Calculated properties

We ran PBE-D4 on Sn in siliceous OFF containing 2 Ge and found that its −ΔE_ads(H₂O) is 60.1 kJ/mol, its −ΔE_ads(CH₃CN) is 89.7 kJ/mol, its D_calc is 1.78 g/cm³ and its PLD is 6.0 Å.

When TON-type SiO2 with 2 CF2 bridges is calculated with r2SCAN-D4, the −ΔE_ads(H₂O) is 37.2 kJ/mol and the D_calc is 2.05 g/cm³.